Calculated properties

rev-vdW-DF2 run on PtZr3S4Se2Te2 (P1, No. 1) finished: formation energy = -1.1 eV/atom
PET-OMat-S (machine-learned potential) run on Cr3N (P6322), -4.5% biaxial strain in the (0001) plane, other dimensions held finished: lowest optical phonon at the zone centre (negative if imaginary) = 151.9 cm⁻¹